DFT results

ScGa2AlN4 in Amm2, Se_N (next to 1 Al, 2 Ga and 1 Sc), 1 in 16 by hybrid DFT (HSE06) -> substitutional energy 3.21 eV
Cd3Zn3S4Te2 in P3m1, Cl_Te (site 2 of 2), 1 in 8 by hybrid DFT (HSE06) (remark: doubtful: it includes the strain energy of another functional's geometry) -> substitutional energy 0.64 eV
orthorhombic LaInO3 in Pnma, Y substituting for In, 1 in 8 by optB88-vdW (remark: doubtful: it includes the strain energy of another functional's geometry) -> substitutional energy -5.26 eV
1T'-TaTe2 in C2/m, Se_Te (site 3 of 3), 1 in 18 by vdW-DF-cx (remark: doubtful: it includes the strain energy of another functional's geometry) -> substitutional energy -0.76 eV
Cr23C6 in Fm-3m, S_C, 1 in 6 by DFT (PBEsol) -> substitutional energy 0.20 eV
V4Al5 in I4/mmm, Nb_V, 1 in 12 by BEEF-vdW (remark: doubtful: it includes the strain energy of another functional's geometry) -> substitutional energy -0.11 eV
TiSi2C3 in P3m1, Hf substituting for Ti, 1 in 9 by DFT (r2SCAN) -> substitutional energy 0.45 eV
cubic perovskite SrFeO3 in Pm-3m, B_O, 1 in 24 by DFT (PBEsol) (remark: doubtful) -> substitutional energy 0.48 eV
ZrWMo2S8 in P3m1, La substituting for Zr, 1 in 4 by rev-vdW-DF2 (remark: doubtful: it includes the strain energy of another functional's geometry) -> substitutional energy 2.66 eV
hexagonal BaTiO3 in P6_3/mmc, Sc_Ti (site 1 of 2), 1 in 6 by r2SCAN+D3(BJ) (remark: doubtful: the cell's symmetry or starting geometry may have kept it from a lower structure) -> substitutional energy 1.31 eV
ScInGe2O7 in C2, Zr_Sc, 1 in 4 by SevenNet-l3i5 (machine-learned potential) -> substitutional energy 0.35 eV
Li8N2Te in I41md, Se substituting for N, 1 in 8 by SevenNet-0 (machine-learned potential) -> substitutional energy -1.44 eV
NaGaTe2 in I-42d, Ge_Ga, 1 in 8 by PET-OMat-S (machine-learned potential) -> substitutional energy 1.20 eV
Sc2Se in P-3m1, P_Se, 1 in 9 by MACE-MPA-0 (machine-learned potential) -> substitutional energy 0.25 eV
Nb3Ir in Pm-3n, Co_Nb, 1 in 24 by DFT (r2SCAN) -> substitutional energy 1.39 eV
stannite-type Cu2HgSnTe4, Si_Cu, 1 in 8 by optPBE-vdW (remark: doubtful: it includes the strain energy of another functional's geometry) -> substitutional energy 1.77 eV